First-principles data

AgSeO₃ [P2₁/m, no. 11] was studied in r2SCAN+D3(BJ), where its N(E) within ~0.2 eV of EF equals 0.658 states/eV per atom.
Within HSE06, a (001) surface slab of Au₂Ag₃Zn₆ (≈10-Å-thick layer with the outermost Au substituted by Hg, indices in the ordered crystal's lattice basis) (remark: doubtful) is found to have a N(E) within ~0.2 eV of EF of 0.286 states/eV per atom.
Within r2SCAN, the (010) surface of CuInGa3 [P21/m] (3.9 Å film) (remark: doubtful) is found to have a N(E) within ~0.2 eV of EF of 0.301 states/eV per atom.
Within LDA, NbNi₂ [I4/mmm, no. 139] is found to have a N(E) within ~0.2 eV of EF of 0.628 states/eV per atom and an average electron speed at the Fermi level of 3.240 10⁵ m/s.
Within PBEsol, a (101) surface slab of Mg₂Y₃Sc (approximately 14 Å in thickness, {301}-oriented in the parent tetragonal frame, lithium in place of the outermost magnesium) is found to have a N(E) within ~0.2 eV of EF of 1.426 states/eV per atom.
Within HSE06, the (112̄0) FeCo₂ surface [P3̄m1, no. 164] (film 7.9 angstroms in thickness) is found to have a N(E) within ~0.2 eV of EF of 0.273 states/eV per atom, a near-EF spin polarization of -14.47 % and a max. atomic spin moment ms of 3.320 Bohr magnetons.
Within PBEsol, the (010) La₆PS₅ surface [C2/m, no. 12] (film 12.4 angstroms in thickness) (remark: doubtful) is found to have a N(E) within ~0.2 eV of EF of 0.401 states/eV per atom.
The (100) surface of Hf2Ta3VC6 [C2/m] (14.1 Å film) was studied in PBEsol, where its N(E) within ~0.2 eV of EF equals 0.390 states/eV per atom.
the (110) Zr₂NbAg surface [P4/mmm, no. 123] (film 4.8 angstroms in thickness) was studied in r2SCAN+D3(BJ), where its N(E) within ~0.2 eV of EF equals 1.118 states/eV per atom.
Within r2SCAN+D3(BJ)-ATM+SOC, the (100) NbMo₂Al₈ surface [C2/m, no. 12] (film 4.5 angstroms in thickness) is found to have a N(E) within ~0.2 eV of EF of 0.423 states/eV per atom.
LaPtAuAl₅ [Imm2, no. 44] was studied in TM, where its N(E) within ~0.2 eV of EF equals 0.306 states/eV per atom.
Within PBEsol, the (100) Cu₇Al₃ surface [C2/m, no. 12] (film 12.8 angstroms in thickness) is found to have a N(E) within ~0.2 eV of EF of 0.372 states/eV per atom.
Within HSE06+D3(BJ), a freestanding sheet of Ti₂PS₂ [R3̄m, no. 166] (3L) is found to have a N(E) within ~0.2 eV of EF of 0.380 states/eV per atom.
the (0001) V₄Mo surface [R3̄m, no. 166] (film 4.3 angstroms in thickness) was studied in PBEsol, where its N(E) within ~0.2 eV of EF equals 1.193 states/eV per atom.
Within PBEsol, the (100) surface of TaMo3 [C2/m] (6.3 Å film) is found to have a N(E) within ~0.2 eV of EF of 1.030 states/eV per atom.
The (100) surface of Zr3CoGe2 [Pnma] (16.0 Å film) was studied in HSE06, where its N(E) within ~0.2 eV of EF equals 0.503 states/eV per atom.
Within rev-vdW-DF2, the (001) TiAu₂Zn₂ surface [Cmcm, no. 63] (film 4.3 angstroms in thickness) is found to have a N(E) within ~0.2 eV of EF of 0.753 states/eV per atom.
the (100) Sr₂SnSb₂ surface [P4/mbm, no. 127] (film 12.3 angstroms in thickness) was studied in r2SCAN+SOC (remark: doubtful), where its N(E) within ~0.2 eV of EF equals 0.217 states/eV per atom.
Within PBEsol, the (100) PrCu₂Si₂ surface [I4/mmm, no. 139] (film 4.0 angstroms in thickness) is found to have a N(E) within ~0.2 eV of EF of 2.036 states/eV per atom, a near-EF spin polarization of 81.34 % and a max. atomic spin moment ms of 2.082 Bohr magnetons.
Within vdW-DF-cx, the (100) Sn₂SiGe₂ surface [C2/m, no. 12] (film 9.4 angstroms in thickness) (remark: doubtful) is found to have a N(E) within ~0.2 eV of EF of 0.565 states/eV per atom.
Within PBEsol, the (112̄0) Ca₄Ag₂InGa surface [R3̄m, no. 166] (film 5.2 angstroms in thickness) (remark: doubtful) is found to have a N(E) within ~0.2 eV of EF of 0.714 states/eV per atom.
Within optPBE-vdW, V4AuAsN2 [P-6m2] is found to have a N(E) within ~0.2 eV of EF of 0.812 states/eV per atom.
the (111) Cu3Au-type Pt₃Sn surface (film 9.3 angstroms in thickness) was studied in mTASK, where its N(E) within ~0.2 eV of EF equals 0.727 states/eV per atom.
The (11-20) surface of Ag6Cu [R-3m] (4.3 Å film) was studied in r2SCAN (remark: doubtful), where its N(E) within ~0.2 eV of EF equals 0.369 states/eV per atom.
Within HISS, the (010) Ti₃C surface [Immm, no. 71] (film 12.5 angstroms in thickness) is found to have a N(E) within ~0.2 eV of EF of 0.543 states/eV per atom.
Within PBEsol, the (100) SrIn₈ surface [I4/mmm, no. 139] (film 14.7 angstroms in thickness) (remark: doubtful) is found to have a N(E) within ~0.2 eV of EF of 0.394 states/eV per atom.
The (11-20) surface of Zr2Nb2C3 [R-3m] (8.0 Å film) was studied in LDA, where its N(E) within ~0.2 eV of EF equals 0.649 states/eV per atom.
the (100) CsK₂OsO₄ surface [I4̄m2, no. 119] (film 12.8 angstroms in thickness) was studied in PBEsol, where its N(E) within ~0.2 eV of EF equals 0.651 states/eV per atom, its near-EF spin polarization equals 98.34 % and its max. atomic spin moment ms equals 0.496 Bohr magnetons.
Within r2SCAN+SOC, the (001) MgY₆Ru₅ surface [Immm, no. 71] (film 7.2 angstroms in thickness) is found to have a N(E) within ~0.2 eV of EF of 0.950 states/eV per atom.
Within r2SCAN, LaRhGe [C2/m, no. 12] is found to have a N(E) within ~0.2 eV of EF of 0.448 states/eV per atom.
the (010) HfNbNiSi₂ surface [C2/m, no. 12] (film 7.6 angstroms in thickness) was studied in N12, where its N(E) within ~0.2 eV of EF equals 0.694 states/eV per atom.
NbV₄Mn₅ [P4/mmm, no. 123] was studied in HSEsol, where its N(E) within ~0.2 eV of EF equals 0.186 states/eV per atom.